First-principles data

| Formula | System | Method | Remark | Lowest-formation-energy charge state across the whole amorphous InGaZn4O7 band gap [e] |
|---|---|---|---|---|
| interstitial Ga near the interface of amorphous HfO2 on amorphous InGaZn4O7 | 1.0 Å into the amorphous InGaZn4O7 from interface 2, bonded to 5 O at charge +3 | HSE06 | one site in one model; shallow levels aren't counted; includes a wider rearrangement of the stack; the defect moves or rebonds away from this site | 3 |